Calculated properties

AlB<sub>5</sub>N<sub>6</sub> (space group R3, #146), neutral vacant B site (Vac<sub>B</sub>) (site 1 of 3), 48-atom supercell by DFT-PBEsol -> net spin magnetization integrated over the cell 1.044 μ_B, maximum atom-resolved spin moment 0.233 μ_B
TiTaSi<sub>4</sub> (space group P2<sub>1</sub>/m, #11), neutral vacant Ti site (Vac<sub>Ti</sub>), 24-atom supercell by DFT (r2SCAN) -> near-Fermi-level density of states (DOS, window half-width ≈ 0.4 eV) 0.277 states/eV per atom
In<sub>2</sub>Ga<sub>2</sub>P<sub>3</sub>Bi (space group Cm, #8), (010)-oriented surface, 8.2 Å slab by DFT (LDA) (remark: doubtful: it includes the strain energy of another functional's geometry) -> E<sub>surf</sub> 0.6 J m⁻²
MgSnAs<sub>2</sub> (space group R3m, #160), (11-20)-oriented surface, 6.4 Å slab by DFT (r2SCAN) (remark: doubtful: it includes the strain energy of another functional's geometry) -> E<sub>surf</sub> 0.6 J m⁻²